Simulation summary

1. individual Al atom on the (111) surface of Au: PBEsol (remark: the same calculation in r2SCAN+rVV10 missed its lab check on metal adatoms) E_ads (vs. isolated atom, negative = bound) -3.686 eV
2. gas-phase reaction Ir(C5Me5)(CO)2 + H2 → IrH(CO)2 + C5Me5H: PBE0-D3(BJ) (remark: not checked against measurements) ΔH_rxn at 298 K 214.8 kJ mol⁻¹, entropy of reaction, ΔS_rxn (T = 298 K, P = 1 bar) 79 J/(mol K)
3. gas-phase dissociative electron attachment e⁻ + B(vinyl)2 → B(vinyl) + C2H3⁻: PBE0-D3(BJ)//ωB97X-D3(BJ) (remark: not checked against measurements) thermochemical threshold at 0 K 3.90 eV
4. diamond cubic elemental silicon, substitutional Sn, neutral, 1e20 defects/cm³: r2SCAN + T-matrix and Boltzmann transport (remark: this method missed its lab check) lattice thermal conductivity (LTC) at T = 200 K 106 W/mK, lattice thermal conductivity (LTC) at T = 400 K 60.0 W/mK, lattice thermal conductivity (LTC) at T = 600 K 42.6 W/mK
5. gaseous BH3(NHMe2), name: (dimethylamine)trihydridoboron: binary-encounter-Bethe (BEB) theory on Hartree-Fock orbitals with an ωB97M-V threshold (remark: not checked against measurements) Maxwellian electron-impact ionization rate coefficient at T_e = 2 eV 2.6e-16 m³/s, Maxwellian electron-impact ionization rate coefficient at T_e = 3 eV 2.2e-15 m³/s, Maxwellian electron-impact ionization rate coefficient at T_e = 5 eV 1.4e-14 m³/s, Maxwellian electron-impact ionization rate coefficient at T_e = 10 eV 7.6e-14 m³/s
6. single Rh atom on freestanding GaSe monolayer with one Se vacancy in the top Se layer, where it lands from above, in a periodic sheet of 63 atoms: HSE06+rVV10 on r2SCAN+rVV10 geometries E_HOMO − E_vac (atom side) -6.11 eV, bottom empty electronic level, measured from the vacuum level on the side where the atom sits -4.97 eV
7. threefold-coordinated Si atom bonded to one Ge, one O and one Si near the interface of SiO₂ with Si₀.₅Ge₀.₅(001) pseudomorphically strained to Si, 0.7 Å into the Si0.5Ge0.5 from interface 2, total charge 0, reaction: Si• + H2O → Si-OH + H: HISS (remark: one path at one site in one model; the released atom ends up bonded, not free; not checked against measurements) E_IS relative to neutral DB + H₂O(g) 1.00 eV, apparent activation energy relative to the separated neutral dangling bond and gas-phase H₂O 1.10 eV, final-state energy relative to the isolated neutral dangling bond and gas-phase H₂O 0.11 eV
8. a Si dangling bond (backed by two C and one N) near the interface of nitrided SiO2 on 4H-SiC(11-20), 0.6 Å into the 4H-SiC from interface 1, total charge +1, reaction: among the atoms of Si-H, a step that forms C-H: HISS (remark: one path at one site in one model; a more direct path may be much lower; the same calculation in HSE06 missed its lab check) energy of the transition state relative to the neutral passivated site alone and a hole at the valence edge of 4H-SiC 2.03 eV
9. h-boron nitride (P6₃/mmc, No. 194), N-site O, at the measured lattice, charge 0, spin 1/2, about Cs symmetry, nucleus: N with 3 B at 1.44 to 1.45 Å, 3.7 Å from the atom with the most spin: HSE06 ¹⁴N isotropic hyperfine coupling constant 0.52 MHz, nitrogen-14 anisotropic hyperfine parameter (A∥ − a)/2 0.09 MHz, ¹⁴N NQCC -0.12 MHz, asymmetry of the EFG tensor 0.11, site spin magnetisation (Voronoi-cell integration) 0.001 electrons
10. F at the Σ5 (310)[001] symmetric tilt grain boundary in fcc Rh, substituting on the most open Rh site, one solute atom per 0.91 nm²: r2SCAN (remark: this method missed its lab check) energy change on moving the solute from a substitutional site in bulk Rh to the segregation site -1.23 eV
11. atomic Cl adsorbed on Al-terminated θ-CuAl2(001) precovered with 5.5 Cl per nm², 1.46 nm² cell: r2SCAN+rVV10//rev-vdW-DF2 (remark: the same calculation in rev-vdW-DF2 missed its lab check on clean surfaces) adsorption energy E_ads (negative = bound) -3.42 eV, ΔΔE_ads vs. clean surface (positive = weaker binding) 0.49 eV
12. GaN(0001) with H background coverage around the reaction site, reaction AlCl3(g) + NH2* → NH(AlCl2)* + HCl(g) (exchange with a surface group; the two bonds swap partners) at a surface Ga atom, H on three top atoms in four, a neighbouring Ga bears H, 1.05 nm² cell: r2SCAN+rVV10 (remark: not checked against measurements; the surface rearranged as it relaxed) binding energy before reaction (negative if bound) -2.72 eV, energy of the separated products relative to the separated reactants -0.46 eV, pre-desorption reaction energy, from separated reactants to adsorbed products -0.72 eV, desorption energy of the gaseous product 0.26 eV
13. amorphous InGaZnO₄ (a-InGaZnO₄), O atom (bonded to 1 In, 1 Ga and 2 Zn; 3.90 Å from the defect) at an O vacancy (charge 0; the missing O was bonded to 2 In, 1 Ga and 1 Zn; nearest metals In at 2.0 Å, In at 2.1 Å, Ga at 2.4 Å, Zn at 2.4 Å and In at 3.2 Å): LAK on r2SCAN geometries (remark: such values missed their lab check; a learned potential made the glass) ¹⁷O C_Q -1.39 MHz
14. Mo–In pair (neutral atoms, isolated), lowest electronic state found, head-on collision, by centre-of-mass energy: scalar-relativistic ωB97M-V (remark: not checked against measurements) minimum internuclear distance at a collision energy of 1000 eV 0.700 Å, minimum internuclear distance at a collision energy of 3000 eV 0.4981 Å
15. gas-phase reaction SbCl3(OH2) → SbCl3 + H2O: CCSD(T)//PBE0-D3(BJ) (remark: not checked against measurements; a ligand is only loosely held) bond dissociation energy at 298 K (as an enthalpy) 25.7 kJ mol⁻¹
16. In atom inserted into amorphous SiOCN containing 11% H, mean over cells' lowest sites: r2SCAN+rVV10 on r2SCAN geometries (remark: not checked against measurements; the glass is a bond-switching model; charge or spin leaves the guest in some cells; inside a band) (3+/2+) charge transition level above the VBM -0.92 eV, (2+/+) charge transition level above the VBM -0.49 eV
17. the gas-phase reaction SiMe3(OEt) + H2O → SiMe3(OH) + EtOH: transition-state theory on PBE0-D3(BJ) (remark: not checked against measurements; the barrier from the reactants' complex may be much higher) base-10 logarithm of the per-molecule reaction rate in s⁻¹ at 200 °C and p(co-reactant) = 100 Pa -11.4, base-10 logarithm of the per-molecule reaction rate in s⁻¹ at 300 °C and p(co-reactant) = 100 Pa -9.1, base-10 logarithm of the per-molecule reaction rate in s⁻¹ at 400 °C and p(co-reactant) = 100 Pa -7.4
18. hafnium zirconate (Pc, No. 7), Hf-site Pt, net spin 1 μB at charge -1 and 0 μB at charge -2, in a metastable form at charge -1: r2SCAN (remark: such values missed their lab check) spectral width of the emission at T = 0 K (e⁻ capture, initial q = -1) 0.54 eV
19. gas-phase reaction Al(N(CH3)2)2(hfac) → AlH(N(CH3)2)(hfac) + CH3NCH2, hfac: hexafluoroacetylacetonate: r2SCAN+rVV10//PBE0-D3(BJ) (remark: not checked against measurements) Δ_rH(298 K) 173.5 kJ mol⁻¹
20. monoclinic HfO2(010) between TiN(001) electrodes with 7.5 more O per nm², O atom (bonded to 4 Hf at 2.06 to 2.81 Å; 4.6 Å into the monoclinic HfO2(010) from the electrode's outer plane) in a stack: PBEsol ΔSCF on r2SCAN geometries (remark: atoms' shifts narrowly missed their lab check; one small model of the interface; the shift's zero is unsure by a few tenths of an eV) O 1s core-electron binding energy shift (ΔCEBE), zeroed at the mean 3 to 5.5 Å from the metal in the monoclinic HfO₂(010) layer -0.03 eV, ΔE_init(O 1s) relative to the mean binding energy 3–5.5 Å from the metal in monoclinic HfO₂(010) -0.01 eV, final-state (screening) contribution to the O 1s binding energy shift with respect to the average in monoclinic HfO₂(010) at 3–5.5 Å from the metal -0.02 eV
21. pristine CoSi₂(111) terminated by a complete Si–Co–Si triple layer, Si atom (bonded to 2 Cl, and to Co and Si of the surface) of intact adsorbed SiCl2, coverage 0.91 per nm²: PBEsol ΔSCF on r2SCAN+rVV10 geometries (remark: its lab check passed, but had no case like this) Si 2p3/2 binding energy (referenced to the Fermi level, calibrated to one measured line) 100.76 eV, Si 2p3/2 binding energy shift relative to the substrate peak 1.18 eV
22. gallium monophosphide (F4̄3m, No. 216), scandium replacing gallium at the intrinsic stacking fault on the (111) plane, charge 0: HSE06 on r2SCAN geometries (VASP) (remark: not checked against measurements) E_seg at the site nearest the fault plane, negative for binding -0.105 eV
23. reaction Ru(tmm)(CO)3* → Ru(CH2C(CH)CH2)(CO)3* + H* on Ru(0001) precovered with 10.1 O per nm², 1.59 nm² cell, tmm: trimethylenemethane: r2SCAN+rVV10//rev-vdW-DF2 (remark: the same calculation in rev-vdW-DF2 missed its lab check on clean surfaces' barriers) activation energy from the adsorbed reactant 0.95 eV, apparent activation barrier, referenced to the gas-phase reactant -1.08 eV, transition-state energy relative to that on the clean surface, both referenced to the gas phase 2.53 eV
24. gas-phase reaction Si(CH3)3(N(CH3)2) → Si(CH3)3(N(CH2)(CH3)) + H: r2SCAN-D4//PBE0-D3(BJ) (remark: not checked against measurements) Δ_rH(298 K) 358.7 kJ mol⁻¹